Calculated properties

We ran r2SCAN meta-GGA on orthorhombic lithium titanyl phosphate (300 K) and found that its percentage ratio of third-order to harmonic forces under classical thermal sampling is 14, its 4ph percentage of the scattering rate of heat-carrying modes is 15 and its percent of lattice heat conduction due to interband phonon tunneling is 20.
When valence-band holes in Mg1 Se4 Zn3 (P$\bar{4}$3m, No. 215) is calculated with HSE06 + spin-orbit coupling, the Seebeck coefficient α for a doping density of 1e+18/cm³ at room temperature is 518 μV K⁻¹, the Seebeck coefficient α for a doping density of 1e+19/cm³ at room temperature is 322 μV K⁻¹, the Seebeck coefficient α for a doping density of 1e+20/cm³ at room temperature is 146 μV K⁻¹ and the Seebeck coefficient α for a doping density of 1e+21/cm³ at room temperature is 48 μV K⁻¹.